Calculated properties

r²SCAN on HSE06 geometries predicts that a defect pair of a vanadium-on-Si substitution and the C vacancy in 4H-SiC (No. 186) (4H polytype, charge -2, spin 1/2, on the hexagonal site of C and the quasi-cubic site of Si, about Cs symmetry, nucleus: V with 3 C at 2.12 to 2.26 Å and 3 Si at 2.49 to 2.59 Å, part of the defect and with the most spin) has a net spin within the atom's Voronoi cell of 1.109 electrons.
PBEsol on HSE06 geometries predicts that a defect pair of a W-on-Hf substitution and the O vacancy in monoclinic HfO2 (charge +1, spin 1/2, on the O site with 4 Hf at a mean 2.20 Å, about C1 symmetry, nucleus: Hf with 6 O at 2.00 to 2.23 Å, 3.48 Å from the atom with the most spin) has a net spin within the atom's Voronoi cell of 0.003 electrons.
PBEsol on HSE06 geometries predicts that a defect pair of a substitutional Au atom and the vanadium interstitial in Si-I (charge -1, spin 3/2, about C3v symmetry, nucleus: Si with 4 Si at 2.32 to 2.43 Å and 1 V at 2.49 Å, 2.49 Å from the atom with the most spin, mean of 3 alike) (remark: sensitive to the k-mesh) has a net spin within the atom's Voronoi cell of 0.094 electrons.